Relaxed structures from a DFT study of these cases:
- a Si dangling bond (backed by three N) with P in place of the Si near the interface of Si3N4 on the polar faces of Al0.25Ga0.75N
- a Si dangling bond (backed by three N) near the interface of Si3N4 on the polar faces of Al0.25Ga0.75N

They can include metastable forms and reference structures, such as a clean host or a free molecule. Learned potentials proposed many of the starting structures, and made any amorphous part.

A periodic cell (Al20Ga55H20N146PSi49, charge +1, net moment 1 μB), relaxed in HSE06:
291
Lattice="11.4786 0 0 -0.4415 11.4701 0 -0.3003 -0.2072 23.7841" pbc="T T T"
H 7.292 10.316 0.018
N 10.199 1.203 0.469
N 0.044 6.634 0.532
N 9.173 4.412 0.677
N 6.994 1.98 0.787
N 3.833 2.715 0.829
N 0.753 3.523 0.834
N 6.091 5.027 0.766
N 2.125 8.902 0.848
N 10.565 9.683 0.828
N 4.308 11.076 0.767
N 1.638 0.417 0.946
N 3.102 5.808 0.949
N 8.308 7.373 0.923
N 5.246 8.043 0.917
N 7.473 10.42 1.004
Ga 8.74 2.498 1.254
Ga 10.142 7.862 1.343
Al 9.253 10.97 1.324
Ga 6.542 0.276 1.428
Ga 3.362 0.894 1.44
Al 0.409 1.678 1.36
Ga 5.69 3.187 1.403
Ga 10.955 4.87 1.401
Ga 1.796 7.053 1.384
Al 0.842 10.193 1.43
Ga 2.584 4.099 1.462
Ga 7.834 5.576 1.451
Al 4.761 6.271 1.461
Ga 3.903 9.33 1.501
Ga 6.987 8.632 1.553
N 9.228 10.938 3.236
N 0.359 1.757 3.272
N 8.793 2.517 3.253
N 10.965 4.848 3.308
N 10.104 7.843 3.296
N 0.863 10.079 3.333
N 6.528 0.206 3.371
N 3.494 0.956 3.382
N 5.663 3.321 3.355
N 2.576 4.057 3.404
N 7.826 5.548 3.369
N 4.825 6.329 3.376
N 1.734 7.113 3.372
N 3.899 9.323 3.423
N 6.949 8.614 3.456
Ga 1.688 0.448 3.924
Ga 10.1 1.243 3.945
Ga 6.998 2.013 3.935
Al 3.042 5.83 3.93
Ga 10.549 9.649 3.937
Ga 3.904 2.756 3.991
Ga 0.805 3.521 3.969
Ga 9.203 4.288 3.956
Al 6.088 5.056 3.979
Ga -0.032 6.609 3.998
Ga 8.332 7.343 3.984
Al 5.216 8.079 4.02
Al 2.14 8.856 4.003
Ga 7.454 10.436 3.975
Ga 4.346 11.145 4.039
N 1.695 0.462 5.894
N 10.098 1.228 5.895
N 6.988 1.958 5.903
N 3.895 2.751 5.931
N 0.775 3.545 5.921
N 9.252 4.3 5.903
N 6.107 5.043 5.862
N 2.999 5.844 5.852
N -0.031 6.559 5.944
N 8.336 7.36 5.917
N 5.192 8.129 5.897
N 2.164 8.853 5.902
N 10.536 9.652 5.886
N 7.423 10.456 5.924
N 4.369 11.13 5.987
Al 6.548 0.213 6.534
Ga 8.763 2.499 6.515
Ga 5.668 3.259 6.535
Ga 2.569 4.052 6.524
Al 10.983 4.802 6.526
Ga 7.874 5.558 6.501
Ga 4.774 6.321 6.519
Al 1.722 7.095 6.495
Ga 10.113 7.874 6.537
Ga 6.976 8.644 6.508
Al 3.895 9.365 6.527
Ga 9.211 10.917 6.546
Ga 3.453 0.965 6.566
Ga 0.386 1.738 6.56
Ga 0.832 10.147 6.552
N 6.537 0.215 8.438
N 10.991 4.791 8.423
N 7.827 5.553 8.436
N 1.724 7.096 8.385
N 3.921 9.328 8.417
N 3.423 1.001 8.528
N 0.417 1.701 8.53
N 8.757 2.501 8.457
N 5.631 3.283 8.492
N 2.61 4.008 8.484
N 4.825 6.315 8.478
N 10.105 7.91 8.479
N 6.945 8.625 8.452
N 0.846 10.192 8.525
N 9.211 10.915 8.497
Ga 9.198 4.31 9.029
Al 6.105 5.033 9.049
Ga -0.04 6.603 9.028
Ga 8.313 7.359 9.018
Al 5.222 8.089 9.03
Ga 10.088 1.236 9.108
Ga 6.98 1.998 9.09
Al 3.897 2.758 9.102
Ga 0.843 3.516 9.13
Ga 3.02 5.815 9.09
Ga 2.153 8.857 9.111
Ga 7.427 10.407 9.083
Ga 4.309 11.133 9.063
Al 1.718 0.455 9.17
Ga 10.559 9.693 9.189
N 6.125 5 10.943
N 8.34 7.381 10.929
N 5.21 8.085 10.921
N 3.9 2.765 11.004
N 9.193 4.312 10.955
N 2.961 5.843 11.04
N -0.022 6.643 10.954
N 7.43 10.409 11.049
N 4.262 11.046 11.005
N 1.689 0.455 11.1
N 10.069 1.295 11.053
N 7.036 1.978 11.062
N 0.817 3.499 11.129
N 2.174 8.806 11.083
N 10.556 9.754 11.212
Ga 10.965 4.866 11.52
Ga 6.464 0.165 11.586
Al 0.351 1.712 11.648
Al 8.784 2.576 11.573
Ga 5.669 3.229 11.621
Ga 7.856 5.618 11.574
Ga 4.779 6.27 11.552
Ga 10.094 7.901 11.602
Ga 6.98 8.596 11.565
Al 3.923 9.264 11.599
Ga 3.48 0.968 11.701
Al 1.665 7.071 11.678
Ga 9.13 11.027 11.745
Ga 2.601 4.059 11.776
Ga 0.939 10.119 11.861
H 0.231 1.522 13.23
H 3.757 1.136 13.294
N 6.089 0.009 13.419
N 8.938 2.942 13.383
N 10.789 5.2 13.455
N 8.069 5.763 13.493
N 5.006 6.099 13.452
N 9.978 7.813 13.502
N 6.97 8.275 13.459
N 1.38 7.154 13.559
N 4.047 8.683 13.559
N 5.567 3.137 13.727
N 2.947 4.277 13.658
N 9.013 0.007 13.81
N 1.566 9.832 13.822
H 6.537 3.385 13.946
H -0.021 4.537 13.868
Si 9.145 4.561 13.919
H 4.257 9.618 13.944
Si 8.383 7.401 13.998
Si 5.477 7.608 14.036
Si -0.229 6.839 14.111
Si 4.55 4.647 14.207
H 0.449 2.656 14.3
Si 2.373 8.348 14.314
Si 5.587 1.345 14.43
H 9.309 10.982 14.357
Si 6.947 11.195 14.482
Si 8.828 1.724 14.563
N 0.554 3.39 15.011
N 7.246 1.388 15.143
Si 2.175 3.906 15.119
Si 0.889 10.605 15.113
N 1.517 0.807 15.381
N 10.664 10.654 15.539
N 9.196 4.321 15.592
N 3.362 2.744 15.71
N 8.449 7.838 15.719
N 4.649 0.472 15.766
N 10.088 1.846 15.772
N 5.678 7.648 15.753
N 6.58 10.182 15.784
N 4.704 4.833 15.943
N -0.407 6.788 15.88
Si 10.612 3.466 16.008
N 2.796 8.053 16.014
Si -0.106 0.815 16.129
Si 3.017 1.182 16.139
H 9.032 5.125 16.175
N 1.95 5.259 16.254
Si 7.018 8.592 16.269
Si 9.795 7.606 16.739
Si 4.364 7.936 16.743
Si 4.534 3.343 16.833
N 1.272 10.031 16.76
Si 5.26 10.873 16.765
H 6.402 2.044 16.901
Si 3.449 5.394 17.049
Si 0.502 5.767 16.996
Si -0.376 10.211 17.156
Si 2.506 9.172 17.441
N 4.241 9.58 17.381
N 11.064 4.237 17.452
N 5.694 2.362 17.569
N 2.586 1.36 17.786
N 10.289 8.917 17.796
N -0.164 0.327 17.862
N 4.063 6.703 17.949
N 6.844 0.125 18.023
N 9.38 6.451 17.984
N 7.081 8.765 17.99
N 3.503 4.011 18.061
H 2.033 0.624 18.194
H 8.784 2.17 18.42
N 0.601 6.756 18.439
P 8 6.018 18.697
Si 7.366 10.369 18.719
Si 2.674 2.735 18.788
Si 10.131 3.887 18.888
Si 5.909 1.289 18.997
N 9.631 2.239 18.979
N 8.357 4.513 19.201
N 2.113 8.85 19.184
Si 10.354 0.702 19.278
Si 10.607 6.53 19.274
N 8.969 10.683 19.355
Si 6.484 8.142 19.53
Si 10.101 9.316 19.492
Si 4.271 6.281 19.663
N 4.986 -0.051 19.807
N 1.292 3.04 19.813
Si 1.616 7.274 19.785
N 10.935 4.981 19.939
N 3.806 2.301 19.98
N 5.421 4.916 20.026
N 7.518 6.851 20.04
N 2.564 5.863 20.122
N 4.905 7.916 20.124
N 6.402 2.511 20.202
N 9.88 7.787 20.174
N 6.642 9.75 20.157
Si 7.065 4.088 20.305
N 2.136 0.323 20.354
N -0.029 9.891 20.443
Si 1.719 10.07 20.421
Si 1.145 4.66 20.48
Si 4.883 3.371 20.612
Si 4.78 9.754 20.648
Si 3.77 0.736 20.652
Si 1.126 1.604 20.901
N 10.981 0.947 20.987
H -0.382 10.711 20.951
H 0.158 8.226 21.344
N 0.684 7.353 21.377
Si 8.726 7.372 21.358
N 3.142 9.895 21.509
Si 7.247 10.094 21.762
N 8.375 0.265 22.025
N 7.348 4.352 22.025
N 0.777 4.828 22.183
N 9.554 6.026 22.209
N 8.158 8.717 22.163
N 5.528 10.154 22.243
N 4.068 0.943 22.327
N 4.507 3.647 22.264
H 7.58 0.796 22.398
Si 9.809 1.253 22.388
N 1.667 2.301 22.385
N 10.106 3.037 22.378
H 5.454 6.141 22.391
Si -0.153 6.238 22.51
Si 8.957 4.398 22.699
Si 5.753 4.755 22.805
Si 4.051 10.833 22.808
Si 3.42 2.412 22.898
Si 0.369 3.347 22.9
H 1.896 8.686 23.614
H 10.239 9.467 23.59
H 7.941 7.325 23.7
H 4.974 7.885 23.682

A periodic cell (Al20Ga55H20N146PSi49), relaxed in HSE06:
291
Lattice="11.4786 0 0 -0.4415 11.4701 0 -0.3003 -0.2072 23.7841" pbc="T T T"
H 7.296 10.32 0.02
N 10.202 1.203 0.474
N 0.046 6.632 0.537
N 9.176 4.41 0.676
N 6.996 1.98 0.798
N 3.836 2.715 0.83
N 0.755 3.523 0.835
N 6.094 5.028 0.763
N 2.127 8.901 0.847
N 10.567 9.683 0.828
N 4.31 11.075 0.766
N 8.31 7.374 0.919
N 5.248 8.042 0.915
N 1.64 0.416 0.957
N 3.104 5.807 0.963
N 7.475 10.421 1.006
Ga 8.747 2.499 1.243
Ga 10.144 7.859 1.334
Al 9.255 10.971 1.319
Ga 6.541 0.275 1.422
Ga 3.368 0.893 1.433
Al 0.409 1.679 1.356
Ga 5.691 3.192 1.395
Ga 10.955 4.872 1.393
Ga 7.837 5.575 1.441
Ga 1.793 7.052 1.378
Al 0.842 10.19 1.425
Ga 2.583 4.095 1.456
Al 4.768 6.269 1.454
Ga 6.992 8.632 1.544
Ga 3.905 9.33 1.495
N 9.23 10.938 3.236
N 0.36 1.757 3.272
N 8.795 2.516 3.252
N 10.966 4.847 3.307
N 10.105 7.841 3.294
N 0.864 10.076 3.332
N 6.529 0.205 3.37
N 3.497 0.955 3.381
N 5.664 3.322 3.355
N 2.578 4.055 3.404
N 7.828 5.548 3.365
N 4.829 6.329 3.375
N 1.735 7.113 3.373
N 3.9 9.322 3.421
N 6.951 8.614 3.452
Ga 1.69 0.448 3.916
Ga 10.1 1.243 3.941
Ga 7 2.014 3.927
Al 3.044 5.829 3.92
Ga 10.549 9.648 3.932
Ga 3.906 2.755 3.987
Ga 0.805 3.521 3.964
Ga 9.205 4.287 3.95
Al 6.091 5.056 3.974
Ga -0.031 6.608 3.993
Ga 8.333 7.342 3.978
Al 5.218 8.079 4.015
Al 2.141 8.854 3.999
Ga 7.455 10.435 3.97
Ga 4.347 11.143 4.035
N 3 5.843 5.848
N 1.695 0.461 5.891
N 10.098 1.227 5.894
N 6.989 1.958 5.9
N 3.896 2.75 5.929
N 0.775 3.544 5.919
N 9.253 4.3 5.901
N 6.108 5.042 5.86
N -0.031 6.558 5.943
N 8.336 7.36 5.914
N 5.193 8.129 5.894
N 2.165 8.852 5.9
N 10.536 9.651 5.883
N 7.424 10.455 5.921
N 4.369 11.129 5.986
Al 6.549 0.213 6.531
Ga 8.762 2.498 6.512
Ga 5.669 3.258 6.532
Ga 2.57 4.051 6.521
Al 10.983 4.801 6.524
Ga 7.874 5.557 6.498
Ga 4.774 6.319 6.515
Al 1.723 7.093 6.492
Ga 10.114 7.873 6.535
Ga 6.976 8.644 6.505
Al 3.895 9.364 6.524
Ga 0.832 10.146 6.548
Ga 9.212 10.916 6.544
Ga 3.454 0.964 6.563
Ga 0.386 1.737 6.556
N 6.536 0.215 8.436
N 10.991 4.79 8.42
N 7.826 5.552 8.434
N 1.725 7.094 8.382
N 6.945 8.625 8.45
N 3.921 9.328 8.414
N 3.422 1 8.525
N 0.416 1.7 8.527
N 8.757 2.501 8.454
N 5.63 3.283 8.49
N 2.61 4.007 8.482
N 4.825 6.314 8.475
N 10.105 7.909 8.476
N 0.845 10.19 8.521
N 9.211 10.913 8.496
Ga 9.198 4.309 9.028
Ga -0.04 6.602 9.028
Ga 8.313 7.358 9.017
Al 5.222 8.089 9.029
Ga 10.087 1.234 9.108
Ga 6.98 1.998 9.091
Al 3.896 2.757 9.103
Ga 0.842 3.515 9.13
Al 6.105 5.032 9.05
Ga 3.02 5.814 9.091
Ga 2.153 8.856 9.111
Ga 7.426 10.407 9.086
Ga 4.31 11.132 9.064
Al 1.716 0.452 9.167
Ga 10.558 9.692 9.192
N 6.124 4.999 10.944
N 8.34 7.38 10.925
N 5.208 8.084 10.917
N 3.899 2.765 11.003
N 9.193 4.312 10.952
N 2.96 5.842 11.039
N -0.022 6.641 10.952
N 7.428 10.409 11.05
N 4.262 11.045 11.005
N 1.683 0.451 11.09
N 10.066 1.294 11.051
N 7.035 1.98 11.061
N 0.816 3.497 11.127
N 2.173 8.805 11.08
N 10.554 9.752 11.212
Ga 10.965 4.864 11.528
Ga 6.462 0.167 11.593
Al 0.351 1.708 11.647
Al 8.784 2.577 11.575
Ga 5.666 3.228 11.629
Ga 7.857 5.618 11.58
Ga 4.779 6.27 11.557
Ga 10.094 7.898 11.607
Ga 6.98 8.593 11.567
Al 3.923 9.263 11.602
Ga 3.473 0.965 11.704
Al 1.663 7.071 11.681
Ga 2.6 4.057 11.782
Ga 9.128 11.027 11.756
Ga 0.938 10.117 11.868
H 0.235 1.512 13.226
H 3.704 1.119 13.287
N 6.093 0.026 13.425
N 8.941 2.942 13.38
N 10.79 5.197 13.457
N 8.07 5.763 13.494
N 5.003 6.103 13.453
N 9.979 7.809 13.5
N 6.97 8.272 13.453
N 1.378 7.157 13.556
N 4.046 8.687 13.554
N 5.565 3.139 13.732
N 2.94 4.281 13.66
N 9.017 0.005 13.808
N 1.563 9.834 13.819
H 6.535 3.396 13.948
H -0.023 4.533 13.878
Si 9.145 4.561 13.926
H 4.253 9.619 13.946
Si 8.383 7.403 14.01
Si 5.478 7.612 14.043
Si -0.229 6.838 14.123
Si 4.542 4.653 14.214
H 0.446 2.653 14.314
Si 2.372 8.349 14.317
H 9.314 10.984 14.361
Si 5.607 1.354 14.455
Si 6.952 11.195 14.489
Si 8.838 1.727 14.567
N 0.55 3.393 15.017
Si 2.17 3.91 15.129
Si 0.892 10.608 15.116
N 7.26 1.391 15.151
N 1.525 0.809 15.384
N 10.667 10.661 15.534
N 9.191 4.313 15.593
N 3.366 2.749 15.71
N 8.451 7.844 15.719
N 4.659 0.48 15.771
N 10.096 1.845 15.768
N 5.676 7.658 15.752
N 6.582 10.181 15.786
N 4.689 4.844 15.943
N -0.407 6.786 15.88
Si 10.608 3.467 16.027
N 2.798 8.055 16.008
Si -0.099 0.817 16.136
Si 3.024 1.187 16.145
H 8.992 5.095 16.197
N 1.937 5.258 16.26
Si 7.024 8.587 16.29
Si 4.365 7.936 16.747
Si 4.534 3.355 16.839
Si 9.785 7.582 16.761
N 1.27 10.026 16.756
Si 5.268 10.873 16.778
H 6.412 2.063 16.918
Si 0.483 5.757 17.012
Si 3.434 5.401 17.056
Si -0.381 10.208 17.154
Si 2.503 9.169 17.445
N 4.236 9.584 17.377
N 11.051 4.231 17.468
N 5.689 2.37 17.573
N 2.591 1.363 17.791
N 10.284 8.92 17.792
N -0.159 0.329 17.861
N 6.845 0.134 18.032
N 9.375 6.44 17.987
N 4.04 6.712 17.95
N 7.082 8.79 17.998
N 3.499 4.014 18.061
H 2.024 0.633 18.191
N 0.588 6.751 18.447
H 8.747 2.163 18.479
P 7.851 6.023 18.543
Si 7.365 10.373 18.732
Si 2.685 2.736 18.798
Si 10.05 3.92 18.902
Si 5.909 1.3 19.008
N 9.625 2.239 18.987
N 8.347 4.511 19.173
N 2.11 8.848 19.183
Si 10.351 0.709 19.277
Si 10.562 6.518 19.255
N 8.974 10.688 19.359
Si 6.519 8.108 19.542
Si 10.106 9.312 19.493
Si 4.274 6.285 19.663
N 4.997 -0.056 19.814
N 1.315 3.038 19.827
Si 1.601 7.27 19.785
N 10.932 4.979 19.942
N 3.833 2.295 19.974
N 5.416 4.919 20.034
N 2.561 5.867 20.122
N 7.545 6.84 20.065
N 4.914 7.919 20.115
N 6.415 2.517 20.211
N 9.904 7.791 20.182
N 6.648 9.74 20.166
Si 7.091 4.109 20.277
N 2.146 0.325 20.358
N -0.022 9.901 20.435
Si 1.724 10.068 20.42
Si 1.133 4.663 20.469
Si 4.904 3.371 20.614
Si 4.8 9.738 20.645
Si 3.781 0.733 20.652
Si 1.134 1.606 20.902
H -0.375 10.72 20.943
N 10.99 0.95 20.99
Si 8.706 7.364 21.323
N 0.7 7.366 21.402
H 0.153 8.224 21.355
N 3.151 9.89 21.509
Si 7.265 10.079 21.765
N 8.382 0.264 22.024
N 7.35 4.35 22.023
N 0.781 4.829 22.184
N 9.558 6.027 22.216
N 8.186 8.72 22.178
N 4.072 0.94 22.331
N 4.514 3.642 22.269
N 5.538 10.146 22.252
H 7.577 0.807 22.353
Si 9.814 1.255 22.377
N 1.67 2.296 22.394
N 10.109 3.035 22.384
H 5.451 6.145 22.398
Si -0.158 6.239 22.499
Si 8.96 4.407 22.686
Si 5.763 4.756 22.791
Si 4.058 10.827 22.799
Si 3.425 2.412 22.894
Si 0.371 3.349 22.895
H 1.894 8.681 23.611
H 10.224 9.459 23.59
H 7.955 7.335 23.694
H 4.978 7.885 23.68

A periodic cell (Al20Ga55H20N146PSi49, charge -1, net moment 1 μB), relaxed in HSE06:
291
Lattice="11.4786 0 0 -0.4415 11.4701 0 -0.3003 -0.2072 23.7841" pbc="T T T"
H 7.35 10.257 0.02
N 10.196 1.195 0.452
N 0.064 6.635 0.561
N 9.178 4.417 0.687
N 6.993 1.994 0.847
N 3.847 2.725 0.795
N 0.758 3.525 0.826
N 6.093 5.039 0.807
N 2.135 8.9 0.847
N 10.575 9.679 0.84
N 4.311 11.074 0.756
N 8.31 7.37 0.948
N 5.251 8.047 0.928
N 1.643 0.416 0.958
N 3.113 5.808 0.972
N 7.477 10.418 1.008
Ga 8.752 2.491 1.224
Al 0.407 1.677 1.332
Ga 10.154 7.857 1.341
Al 9.258 10.966 1.312
Ga 6.542 0.272 1.389
Ga 3.376 0.904 1.398
Ga 5.683 3.197 1.396
Ga 2.591 4.086 1.435
Ga 10.964 4.871 1.392
Ga 1.804 7.054 1.384
Al 0.847 10.188 1.415
Ga 7.839 5.567 1.464
Al 4.772 6.276 1.467
Ga 3.908 9.34 1.492
Ga 6.992 8.636 1.556
N 8.803 2.515 3.25
N 9.232 10.936 3.235
N 0.36 1.754 3.258
N 10.97 4.844 3.308
N 10.106 7.838 3.302
N 0.867 10.072 3.326
N 6.531 0.198 3.357
N 3.5 0.957 3.361
N 5.659 3.323 3.364
N 2.58 4.05 3.392
N 7.832 5.544 3.385
N 4.83 6.331 3.387
N 1.74 7.111 3.379
N 3.901 9.321 3.421
N 6.953 8.61 3.462
Ga 1.694 0.447 3.892
Ga 10.103 1.241 3.933
Ga 7.002 2.008 3.901
Ga 9.21 4.279 3.949
Al 3.045 5.823 3.914
Ga 10.552 9.647 3.925
Ga 3.905 2.751 3.979
Ga 0.809 3.516 3.951
Al 6.09 5.052 3.977
Ga -0.028 6.604 3.99
Ga 8.335 7.339 3.982
Al 5.217 8.08 4.017
Al 2.144 8.853 3.995
Ga 7.456 10.437 3.962
Ga 4.349 11.146 4.02
N 2.999 5.834 5.845
N 1.697 0.455 5.876
N 10.1 1.22 5.888
N 6.989 1.951 5.887
N 3.894 2.742 5.924
N 0.777 3.537 5.91
N 9.255 4.293 5.901
N 6.107 5.037 5.862
N -0.029 6.552 5.941
N 8.337 7.355 5.918
N 5.192 8.124 5.896
N 2.166 8.847 5.897
N 10.538 9.645 5.877
N 7.424 10.45 5.917
N 4.369 11.125 5.976
Al 6.548 0.208 6.52
Ga 0.389 1.73 6.543
Ga 8.761 2.489 6.502
Ga 5.669 3.248 6.521
Ga 2.57 4.043 6.515
Al 10.986 4.793 6.515
Ga 7.874 5.55 6.492
Ga 4.773 6.313 6.511
Al 1.725 7.087 6.485
Ga 10.116 7.868 6.529
Ga 6.976 8.64 6.501
Al 3.895 9.362 6.518
Ga 0.833 10.143 6.538
Ga 9.212 10.909 6.535
Ga 3.453 0.957 6.555
N 6.535 0.204 8.425
N 8.755 2.488 8.445
N 10.994 4.779 8.41
N 7.824 5.543 8.426
N 1.727 7.086 8.376
N 6.942 8.617 8.444
N 3.92 9.321 8.408
N 3.422 0.991 8.52
N 0.418 1.689 8.514
N 5.628 3.272 8.481
N 2.611 3.997 8.476
N 4.823 6.305 8.47
N 10.106 7.901 8.469
N 0.844 10.181 8.512
N 9.209 10.9 8.486
Ga 9.199 4.299 9.013
Al 6.102 5.02 9.043
Ga -0.039 6.592 9.016
Ga 8.312 7.35 9.005
Al 5.218 8.079 9.023
Ga 10.089 1.22 9.094
Ga 6.975 1.986 9.08
Al 3.895 2.748 9.1
Ga 0.844 3.502 9.122
Ga 3.019 5.803 9.088
Ga 2.152 8.849 9.105
Ga 7.424 10.399 9.082
Ga 4.31 11.124 9.062
Al 1.715 0.442 9.16
Ga 10.558 9.684 9.188
N 9.194 4.3 10.933
N 6.12 4.984 10.934
N -0.021 6.628 10.937
N 8.338 7.368 10.91
N 5.202 8.07 10.908
N 10.068 1.273 11.033
N 7.028 1.964 11.046
N 3.896 2.755 11
N 2.957 5.827 11.034
N 7.425 10.397 11.044
N 4.262 11.034 11.001
N 1.679 0.436 11.078
N 0.817 3.48 11.115
N 2.172 8.797 11.073
N 10.552 9.74 11.206
Al 8.782 2.556 11.54
Ga 10.969 4.85 11.509
Ga 6.46 0.154 11.598
Al 0.347 1.693 11.638
Ga 5.664 3.213 11.63
Ga 7.855 5.605 11.562
Ga 4.777 6.256 11.555
Ga 10.093 7.884 11.595
Ga 6.975 8.578 11.556
Al 3.921 9.251 11.601
Ga 3.465 0.952 11.703
Al 1.663 7.061 11.67
Ga 2.595 4.044 11.791
Ga 9.124 11.012 11.761
Ga 0.936 10.106 11.871
H 0.241 1.499 13.218
H 3.664 1.092 13.278
N 8.946 2.91 13.331
N 6.099 0.012 13.431
N 10.802 5.175 13.434
N 4.994 6.083 13.448
N 6.963 8.241 13.432
N 8.075 5.741 13.47
N 1.377 7.151 13.534
N 9.978 7.786 13.482
N 4.044 8.674 13.548
N 5.56 3.122 13.732
N 2.922 4.268 13.672
N 9.025 -0.016 13.8
N 1.556 9.831 13.819
H 6.527 3.388 13.946
H -0.018 4.512 13.87
Si 9.155 4.532 13.874
H 4.255 9.603 13.945
Si 8.381 7.384 13.994
Si 5.475 7.593 14.039
Si -0.225 6.82 14.107
Si 4.528 4.637 14.22
H 0.434 2.649 14.338
Si 2.364 8.341 14.31
H 9.325 10.975 14.361
Si 5.622 1.339 14.475
Si 6.963 11.174 14.496
Si 8.846 1.725 14.553
N 0.537 3.39 15.038
N 7.276 1.376 15.145
Si 0.906 10.615 15.128
Si 2.16 3.897 15.155
N 1.544 0.816 15.402
N 9.195 4.262 15.52
N 10.683 10.668 15.541
N 10.102 1.828 15.746
N 3.373 2.753 15.728
N 5.675 7.634 15.748
N 8.451 7.849 15.691
N 4.66 0.465 15.768
N 6.582 10.143 15.778
N 4.685 4.841 15.941
N -0.394 6.785 15.854
Si 10.584 3.452 16.041
N 2.778 8.042 15.992
Si -0.088 0.827 16.136
Si 3.038 1.195 16.18
H 8.707 4.881 16.16
N 1.907 5.233 16.298
Si 7.024 8.556 16.312
Si 9.807 7.609 16.718
Si 4.349 7.918 16.73
N 1.281 10.042 16.767
Si 5.263 10.841 16.771
Si 4.558 3.349 16.859
H 6.461 2.084 16.954
Si 0.437 5.746 17.035
Si 3.422 5.389 17.058
Si -0.372 10.236 17.171
N 4.227 9.558 17.349
Si 2.499 9.159 17.449
N 10.98 4.217 17.492
N 5.695 2.34 17.579
N 2.628 1.395 17.827
N 10.288 8.935 17.777
N -0.165 0.373 17.863
P 7.872 5.661 17.928
N 9.335 6.472 17.905
N 4.012 6.713 17.933
N 6.83 0.045 18.005
N 7.106 8.706 18.036
N 3.543 4.033 18.081
H 2.091 0.658 18.255
N 0.492 6.754 18.463
Si 7.365 10.317 18.731
Si 2.754 2.767 18.858
Si 9.98 3.916 18.945
Si 5.955 1.208 19.012
N 9.533 2.258 19.043
N 8.309 4.632 19.208
N 2.086 8.844 19.173
Si 10.317 0.737 19.273
Si 10.434 6.506 19.254
N 8.97 10.697 19.328
H 8.561 2.267 19.395
Si 10.091 9.326 19.482
Si 6.541 8.053 19.619
Si 4.221 6.297 19.65
N 4.932 -0.149 19.765
N 1.332 3.06 19.825
Si 1.532 7.285 19.773
N 3.905 2.363 20.033
N 10.88 4.989 19.962
N 5.438 4.995 20.057
N 2.506 5.887 20.094
N 4.878 7.921 20.074
N 6.534 2.216 20.241
N 9.794 7.811 20.158
N 6.672 9.714 20.189
N 2.168 0.344 20.355
Si 7.146 5.207 20.416
N -0.024 9.909 20.416
Si 1.733 10.08 20.421
Si 1.107 4.679 20.453
Si 3.818 0.77 20.62
Si 5.247 3.261 20.589
N 7.374 6.902 20.58
Si 4.775 9.709 20.633
Si 1.145 1.619 20.897
H -0.388 10.719 20.935
N 10.998 0.965 20.995
N 0.66 7.395 21.401
H 0.126 8.263 21.364
Si 8.726 7.517 21.469
N 3.125 9.837 21.536
H 7.607 1.037 21.579
Si 7.275 10.186 21.771
N 8.344 0.39 21.924
N 7.345 4.545 22.055
N 0.778 4.853 22.18
N 5.531 10.136 22.238
N 4.068 0.913 22.316
Si 9.79 1.295 22.349
N 4.684 3.561 22.256
N 9.576 6.108 22.28
N 8.348 8.96 22.268
N 1.691 2.322 22.384
N 10.101 3.075 22.387
H 5.312 6.143 22.476
Si -0.146 6.266 22.512
Si 8.963 4.468 22.703
Si 3.487 2.422 22.838
Si 5.746 4.776 22.837
Si 4.045 10.806 22.777
Si 0.382 3.365 22.882
H 1.91 8.683 23.61
H 10.173 9.455 23.603
H 7.943 7.284 23.723
H 4.981 7.887 23.692
